DFT results

Ge–O bond cleavage in Ge(OH)₃-OSiH₃, a cluster model of oxidized SiGe, via acidic hydrolysis with H₃O⁺ in aqueous solution, 1 further explicit water, etchant at 1 mol/L, associative path | LC-ωPBE-D3(BJ)/SMD//B3LYP-D4 (remark: this method missed its lab check; with so few waters the separated reactants lie too high, so the etchant seems too reactive) | relative Gibbs energy of the pre-reactive complex (25 °C, separated reactants as zero) 24.5 kJ/mol | G_rel of the 1st intermediate (adduct, T = 25 °C, referenced to separated reactants) 64.9 kJ/mol | relative free energy at 25 °C of the adduct formed as the second intermediate, with the sum of the isolated reactants set to zero 46.9 kJ/mol | Gibbs free energy of TS3 (Ge-O bond cleavage and H transfer) relative to the separated reactants at 25 °C 53.6 kJ/mol | ΔG of the product complex vs. separated reactants (25 °C) 41.8 kJ/mol